Simulation summary

| crystal | case | method | remark | result |
|---|---|---|---|---|
| TaN(100) (cubic, clean, distorted) | surface Ta atom (bonded to 5 N, and to F of the adsorbate; 0.5 Å below the adsorbate-free surface's top heavy atom) beside reacted HF (split into F (on Ta) and H (on Ta)), coverage 0.65 per nm² | r²SCAN ΔSCF on r²SCAN+rVV10 geometries | its lab check passed, but had no case like this; the thin slab distorts; the surface is metastable, as it has a lower form; the slab is probably too thin, so it may be 0.4 eV off; its calibration, in a metal, may not carry over; other products may be lower | Ta 4f7/2 core-electron binding energy (CEBE) from E_F on a scale anchored to one measured line 24.35 eV |
| bare non-crystalline InGaZnO4 | Ta atom (bonded to 5 Cl, and to O of the surface) of intact adsorbed TaCl5, coverage 0.86 per nm² | r²SCAN ΔSCF on r²SCAN+rVV10 geometries | its lab check passed, but had no case like this; one small patch, and a learned potential made the glass; partly dissociated, with a bond stretched by over 18%; its calibration, in a metal, may not carry over; a bond of the surface opens; less sure, as electrons probably drifted into a level that the hole pulls down; less sure for a transition metal in a compound | E_B(Ta 4f7/2) (adsorbate-free surface E_vac = 0, calibrated to one experimental line) 32.77 eV |
| bare Ta(110) | surface Ta atom (bonded to H and 10 Ta, and to O of the adsorbate; level with the adsorbate-free surface's top heavy atom) beside reacted H2O (split into OH (on Ta) and H (on Ta)), coverage 0.81 per nm² | RPBE ΔSCF on r²SCAN+rVV10 geometries | other products may be lower | Ta 4f7/2 core-electron binding energy (CEBE) from E_F on a scale anchored to one measured line 22.20 eV; Ta 4f7/2 BE shift from the substrate signal 0.64 eV |
| SiO2(0001) (α-quartz, 9.7 geminal silanols/nm²) | Ta atom (bonded to 5 Cl, and to O of the surface) of intact adsorbed TaCl5, coverage 0.70 per nm² | HSE06 ΔSCF on r²SCAN+rVV10 geometries | its lab check passed, but had no case like this; its calibration, in a metal, may not carry over; less sure for a transition metal in a compound | E_B(Ta 4f7/2) (adsorbate-free surface E_vac = 0, calibrated to one experimental line) 33.09 eV |
| hydroxylated α-Al2O3(0001), with 15.3 bridging OH per nm² | Ta atom (in Cl4Ta; bonded to 4 Cl, and to 3 O of the surface) of the adsorbed product of the step O-H* + TaCl5 → O-TaCl4* + HCl, coverage 0.73 per nm² | r²SCAN ΔSCF on r²SCAN+rVV10 geometries | its lab check passed, but had no case like this; its calibration, in a metal, may not carry over; the product may have lower forms; less sure for a transition metal in a compound | E_B(Ta 4f7/2) (adsorbate-free surface E_vac = 0, calibrated to one experimental line) 30.88 eV |